Computed values

Formula	System	Method	Remark	Result
vapor-phase ligand-exchange reaction of Mo(N(CH$_3$)$_2$)4 with SiH$_2$I$_2$ to Mo(N(CH$_3$)$_2$)3I + SiH$_2$IN(CH$_3$)$_2$	-	PBE0-D3(BJ)//ωB97X-D3(BJ)	not checked against measurements	reaction enthalpy at 298 K -65.8 kJ/mol
gas-phase reaction of RhH(CO)$_3$ with H$_2$S giving the oxidative-addition product RhH$_2$(SH)(CO)$_3$	-	PW6B95-D3(BJ)//ωB97X-D3(BJ)	the same calculation in ωB97M-V missed its lab check on transition metals' reaction enthalpies; the path may end in a higher isomer of the product	reaction enthalpy at 298 K 1.5 kJ/mol
gas-phase protolytic ligand exchange between HfI$_4$ and HN(CH$_3$)$_2$ forming Hf(N(CH$_3$)$_2$)I3 and HI	-	ωB97M-V//ωB97X-D3(BJ)	this method missed its lab check on transition metals' reaction enthalpies	reaction enthalpy at 298 K 36.6 kJ/mol; Gibbs energy of reaction at 100 °C and 1 bar 36.5 kJ/mol; Gibbs energy of reaction at 200 °C and 1 bar 36.4 kJ/mol; Gibbs energy of reaction at 300 °C and 1 bar 36.1 kJ/mol; Gibbs energy of reaction at 400 °C and 1 bar 35.7 kJ/mol
WO$_2$Cl$_2$ + SiHCl → WO$_2$(SiHCl$_2$)Cl (insertion, gas phase)	-	PW6B95-D3(BJ)//ωB97X-D3(BJ)	the same calculation in ωB97M-V missed its lab check on transition metals' reaction enthalpies	reaction enthalpy at 298 K -162.2 kJ/mol
gas-phase reaction SiF$_4$ + CH$_3$CH(CH$_3$)OH → SiF$_3$OCH(CH$_3$)$_2$ + HF	-	CCSD(T)//ωB97X-D3(BJ)	-	reaction enthalpy at 298 K 26.7 kJ/mol
gas-phase oxidative addition RhCp + Cl2 → RhCpCl2	-	PBE0-D3(BJ)//ωB97X-D3(BJ)	the same calculation in ωB97M-V missed its lab check on transition metals' reaction enthalpies	reaction enthalpy at 298 K -432.0 kJ/mol
gas-phase protolysis Pt(CH3)2(cod) + PH3 → Pt(CH3)(PH2)(cod) + CH4	cod: 1,5-cyclooctadiene	PBE0-D3(BJ)//ωB97X-D3(BJ)	the same calculation in ωB97M-V missed its lab check on transition metals' reaction enthalpies	reaction enthalpy at 298 K -93.2 kJ/mol
metathesis reaction TaF$_5$ + In(CH$_3$)$_3$ → Ta(CH$_3$)F$_4$ + In(CH$_3$)$_2$F in the gas phase	-	r2SCAN-D4//ωB97X-D3(BJ)	not checked against measurements	reaction enthalpy at 298 K 44.2 kJ/mol
metathesis reaction SnCl$_4$ + Ga(CH$_3$)$_3$ → Sn(CH$_3$)Cl$_3$ + Ga(CH$_3$)$_2$Cl in the gas phase	-	PW6B95-D3(BJ)//ωB97X-D3(BJ)	not checked against measurements	reaction enthalpy at 298 K -84.1 kJ/mol
gas-phase metathesis of Ta(CH$_3$O)$_5$ with SiH$_3$N(CH$_3$)$_2$ to form Ta(N(CH$_3$)$_2$)(CH$_3$O)$_4$ and SiH$_3$OCH$_3$	-	PBE0-D3(BJ)//ωB97X-D3(BJ)	not checked against measurements	reaction enthalpy at 298 K 8.0 kJ/mol
the gas-phase abstraction RhH(PF3)4 + H → Rh(PF3)4 + H2	-	ωB97M-V//ωB97X-D3(BJ)	this method missed its lab check on transition metals' reaction enthalpies	reaction enthalpy at 298 K -112.6 kJ/mol; Gibbs energy of reaction at 100 °C and 1 bar -125.6 kJ/mol; Gibbs energy of reaction at 200 °C and 1 bar -129.0 kJ/mol; Gibbs energy of reaction at 300 °C and 1 bar -132.3 kJ/mol; Gibbs energy of reaction at 400 °C and 1 bar -135.6 kJ/mol
gas-phase oxidative addition CuCp + H2O → CuHCp(OH)	-	PBE0-D3(BJ)//ωB97X-D3(BJ)	the same calculation in ωB97M-V missed its lab check on transition metals' reaction enthalpies	reaction enthalpy at 298 K 58.8 kJ/mol